compound; system; method; remark; result
bare tungsten(110); "reaction TaCl5 → TaCl4* + Cl* at a full inhibitor layer of aniline (bound by aniline → C6H6N* + ½ H2; 2.7 per nm²), in-plane cell area 1.48 nm²"; rev-vdW-DF2//r²SCAN+rVV10; "not checked against measurements; an unconfirmed saddle"; "E_TS relative to the separated reactants -0.99 eV; activation energy from the adsorbed state 0.07 eV; change in transition-state energy due to the inhibitor (inhibited − uninhibited, most favorable site on each) 2.99 eV"
pristine (100) surface of TiN; "Mo(CO)6 adsorbed on a full inhibitor layer of thiophene (bound by thiophene → C4H3S* + ½ H2; 3.9 per nm²), in-plane cell area 1.78 nm²"; r²SCAN+rVV10; its electronic state is in doubt; "minimum interatomic distance between O of the adsorbed molecule and Ti of the substrate surface 2.55 Å; vertical position of the precursor's Mo atom relative to the topmost non-hydrogen atom of the unperturbed layer, positive above 1.0 Å; net molecular charge in the adsorbed state (Bader partitioning) -0.09 e"
β-Si3N4(0001) surface terminated with 6.0 OH nm⁻² and 6.0 NH nm⁻²; reaction O-H* + Mo(PhEt)2 → O-Mo(PhEt)(PhEt·H)* (Mo(PhEt)2 = bis(ethylbenzene)molybdenum), in-plane cell area 1.50 nm²; HSE06-D3(BJ)//r²SCAN+rVV10; "not checked against measurements; the slab has a lower form"; energy of the adsorbed products relative to the separated reactants -0.27 eV
amorphous WO3 with 4.1 OH per nm² (a model of tungsten's native oxide), carrying the product of O-H* + Ru(C6H6)(chd) → O-Ru(C6H6)(chd·H)*; reaction Ru(C6H6)(chd·H)* + H2 → Ru(chd·H)(H2)* + C6H6 (with the co-reactant's H-H bond parted), cell footprint 1.46 nm², gas pressure set to 10 Pa; transition-state theory on HSE06-D3(BJ)//r²SCAN+rVV10; "not checked against measurements; a higher saddle may lie on the way; a lower path may exist; an unconfirmed saddle; one patch of a glass that a learned potential made; with estimated vibrations"; "E_a(from adsorbed state, 250 °C) in the Arrhenius rate law 0.57 eV; log10 of the rate constant from the adsorbed state in s⁻¹ at 250 °C 6.1; log10 of the reaction probability at 250 °C -5.9"
2×1 reconstruction of the Si0.5Ge0.5 (100) surface terminated with one hydrogen per dimerized atom; reaction PH2(tBu) → PH(tBu)* + H* (PH2(tBu) = (tert-butyl)phosphine), cell footprint 1.22 nm², gas pressure set to 10 Pa; transition-state theory on HSE06-D3(BJ)//r²SCAN+rVV10; "r2SCAN+rVV10 missed its lab check on sticking probabilities; one random arrangement of the alloy"; "E_a(from adsorbed state, 250 °C) in the Arrhenius rate law 0.84 eV; log10 of the rate constant from the adsorbed state in s⁻¹ at 250 °C 4.0; base-10 logarithm of the reverse rate coefficient in s⁻¹ at 250 °C 4.0; base-10 logarithm of the per-site forward rate in s⁻¹ at 250 °C, assuming no reverse reaction -4.2"
bare cubic TaN(100), distorted; inhibitor layer of acetic acid (bound by AcOH → C2H3O2* + ½ H2), 1.54 nm² cell, 0.6 molecules per nm²; r²SCAN+rVV10; "its electronic state is in doubt; r2SCAN+rVV10's magnetism here may be an artefact"; "vdW surface coverage fraction 0.10; maximum gap diameter, d_max 13.0 Å; mean molecular height above the surface, measured to the topmost atom 4.0 Å"
OH-terminated amorphous HfO2 (6.7 OH nm⁻²); "reaction O-H* + Hf(NMe2)4 → O-Hf(NMe2)3* + HNMe2 (Hf(NMe2)4 = tetrakis(dimethylamido)hafnium) at a full inhibitor layer of CF3C2H4SH (bound by CF3C2H4SH + OH* → C3H4SF3* + H2O; 3.3 per nm²), in-plane cell area 1.19 nm²"; rev-vdW-DF2//r²SCAN+rVV10; "not checked against measurements; an unconfirmed saddle; one patch of a glass that a learned potential made"; "E_TS relative to the separated reactants 0.04 eV; activation energy from the adsorbed state 0.73 eV; change in transition-state energy due to the inhibitor (inhibited − uninhibited, most favorable site on each) 1.71 eV"
disordered RuO2 layer on Ru(0001), with 3.8 OH per nm² (a model of ruthenium's native oxide); reaction O-H* + HfCpCl3 → O-HfCl3* + CpH (HfCpCl3 = trichloro(cyclopentadienyl)hafnium), 1.57 nm² cell; r²SCAN+rVV10; "a structure isn't fully relaxed; one patch of a glass that a learned potential made"; zero-point energy of the transition state less that of the separated reactants -0.15 eV
OH-terminated amorphous SiO2 (4.1 OH nm⁻²); "reaction O-H* + CoCp(CO)2 → O-Co(CO)2* + CpH (CoCp(CO)2 = dicarbonyl(cyclopentadienyl)cobalt) at a full inhibitor layer of bis(dimethylamino)dimethylsilane (bound by SiMe2(NMe2)2 + H* → SiC4H12N* + C2H7N; 2.1 per nm²), less one molecule per cell,, cell footprint 1.45 nm², gas pressure set to 10 Pa"; transition-state theory on HSE06-D3(BJ)//r²SCAN+rVV10; "not checked against measurements; one patch of a glass that a learned potential made; the reference layer relaxed to a lower form; the slab has a lower form; with estimated vibrations"; log10 of the rate constant from the adsorbed state in s⁻¹ at 250 °C -8.1
amorphous Ta2O5 with 4.7 OH per nm²; reaction O-H* + Ru(EtCp)(dmpd) → O-Ru(dmpd)* + EtCpH (Ru(EtCp)(dmpd) = (2,4-dimethylpentadienyl)(ethylcyclopentadienyl)ruthenium), 1.27 nm² cell, gas at 10 Pa; transition-state theory on ωB97M-V//r²SCAN+rVV10; "r2SCAN+rVV10 missed its lab check on sticking probabilities; one patch of a glass that a learned potential made; the product can fall back, so it assumes a further step that takes 1 s; the saddle may be that of another motion; the slab has a lower form"; "log10(r_net / s⁻¹) per site at 150 °C, competing reactions neglected -12.6; log10(r_net / s⁻¹) per site at 250 °C, competing reactions neglected -9.8; log10(r_net / s⁻¹) per site at 350 °C, competing reactions neglected -7.6; log10(r_net / s⁻¹) per site at 450 °C, competing reactions neglected -6.1"
bare copper(111); reaction MoO2(acac)2 → MoO2(acac)* + acac* (MoO2(acac)2 = bis(acetylacetonato)dioxomolybdenum), cell footprint 1.48 nm², gas pressure set to 10 Pa; transition-state theory on rev-vdW-DF2//r²SCAN+rVV10; "this method missed its lab check on sticking probabilities; a higher saddle may lie on the way; crowded by its periodic images; the product can fall back, so it assumes a further step that takes 1 s; the saddle may be that of another motion; with estimated vibrations"; "log10(r_net / s⁻¹) per site at 150 °C, competing reactions neglected -7.1; log10(r_net / s⁻¹) per site at 250 °C, competing reactions neglected -8.4; log10(r_net / s⁻¹) per site at 350 °C, competing reactions neglected -9.8; log10(r_net / s⁻¹) per site at 450 °C, competing reactions neglected -10.7"
bare ruthenium(0001); reaction imidazole → C3H3N2* + H* (by C-H scission), in-plane cell area 1.01 nm²; rev-vdW-DF2//r²SCAN+rVV10; "r2SCAN+rVV10 missed its lab check on barriers; a lower path may exist"; "activation energy from the adsorbed state 0.39 eV; E_TS relative to the separated reactants -1.31 eV"